When the reaction Cl* + H* → HCl(g) (recombinative desorption; both atoms leave one Ge atom) with both atoms from the first of two neighbouring top atoms that aren't dimerised (GeH-Cl and SnH-H) on otherwise H-covered Ge(001)-2×1 (2.56 nm² cell) is calculated with ωB97M-V//r2SCAN+rVV10 (remark: not checked against measurements), the overall reaction energy, products separated is 1.40 eV, the surface reaction energy excluding product desorption is 1.25 eV and the energy cost of desorbing the gaseous product from the surface is 0.15 eV.

When the reaction Ru(EtCp)(dmpd) → C14H19Ru* + H* (by C-H scission; Ru(EtCp)(dmpd) = (2,4-dimethylpentadienyl)(ethylcyclopentadienyl)ruthenium) at a full inhibitor layer of bis(dimethylamino)dimethylsilane (bound by SiMe2(NMe2)2 → SiC6H17N2* + ½ H2; 1.9 per nm²), less one molecule per cell, on Ru(0001) (clean surface) (lateral cell area: 1.57 nm²) is calculated with r2SCAN+rVV10 (remark: not checked against measurements), the energy of the adsorbed products relative to the separated reactants is -1.81 eV.

We ran r2SCAN+rVV10 on the reaction GeH2C4H9* → GeH2* + H* + CH2C(CH3)2(g) (β-hydride elimination; the group's β H atom goes to a surface Si atom that is three or more bonds from its site) at the two atoms of one dimer (Si-GeH2C4H9 and Si-H) on otherwise bare Si(001)-(2×1) (2.36 nm² slab cell) (remark: not checked against measurements) and found that its overall reaction energy, products separated is 1.99 eV.

We ran r2SCAN+rVV10 on the reaction Mo(CO)6 → Mo(CO)5* + CO* at a full inhibitor layer of 2,2,6,6-tetramethyl-3,5-heptanedione (enol) (bound by Hthd → C11H19O2* + ½ H2; 1.3 per nm²), less one molecule per cell, on W(110) (clean surface) (lateral cell area: 1.48 nm²) (remark: not checked against measurements) and found that its energy of the adsorbed products relative to the separated reactants is -5.93 eV.

We ran r2SCAN+rVV10//rev-vdW-DF2 on the surface reaction Al(CH$_{3}$CH(CH$_{2}$)CH$_{3}$)F$_{2}$(ads) → AlF$_{2}$(ads) + CH$_{3}$CH(CH$_{2}$)CH$_{3}$(ads) on the Al termination of RuAl(100) (remark: this method puts whole depositions too far uphill) and found that its reaction energy E$_{rxn}$, non-interacting separate adsorbates is 1.20 eV.

When the etch step (*Si)2GeCl2 → the surface without it + GeCl2(g) (GeCl2 leaving; once the site has reacted with 1 Cl2) on Cl-terminated Si$_{0.5}$Ge$_{0.5}$(100)-(2×1) surface with one Cl per dimer atom (1.22 nm² cell, Ge site starting with 2.14 and 2.24 Å bonds to Cl and 2.37 and 2.46 Å bonds to Si) is calculated with RPBE//r2SCAN+rVV10 (remark: not checked against measurements; includes the strain of a crowded layer; one random arrangement of the alloy), the reaction energy excluding product desorption is -0.61 eV.

When the dissociation of adsorbed CH$_{3}$OH into adsorbed CH$_{3}$ and OH on Ni/Si-terminated NiSi(010) (lattice parameters b < a < c) is calculated with optB88-vdW//rev-vdW-DF2 (remark: not checked against measurements), the reaction energy E$_{rxn}$, non-interacting separate adsorbates is -1.78 eV.

We ran RPBE//rev-vdW-DF2 on the reaction Me-amd* → CH3NC(CH2)NCH3* + H* on Si-terminated CoSi2(111) (Me-amd: N,N'-dimethylacetamidinate) (remark: not checked against measurements) and found that its reaction energy E$_{rxn}$, non-interacting separate adsorbates is 0.51 eV.

When the reaction SiH2N(C(CH3)(NCH3))(CH3)* → Me-amd* + SiH2* on Ni(111) (Me-amd: N,N'-dimethylacetamidinate) is calculated with optB88-vdW//rev-vdW-DF2 (remark: not checked against measurements), the reaction energy E$_{rxn}$, non-interacting separate adsorbates is 0.06 eV.

We ran RPBE//rev-vdW-DF2 on N$_{2}$H$_{4}$* → 2 NH$_{2}$* on Cl-precovered Rh(111) (6.0 Cl/nm²) (simulation cell of 1.01 nm² in the surface plane) (remark: not checked against measurements) and found that its reaction energy E$_{rxn}$, non-interacting separate adsorbates is -0.59 eV.

When the H-transfer step from adsorbed CH$_{2}$CHCC to the Mo(111) surface, CH$_{2}$CHCC* → CHCHCC* + H* is calculated with RPBE//rev-vdW-DF2 (remark: not checked against measurements), the reaction energy E$_{rxn}$, non-interacting separate adsorbates is -0.24 eV.

We ran RPBE//rev-vdW-DF2 on the reaction IrH(PF3)4* → IrH(PF3)3* + PF3* on Ir(111) (remark: this method puts whole depositions too far uphill) and found that its reaction energy E$_{rxn}$, non-interacting separate adsorbates is -2.22 eV.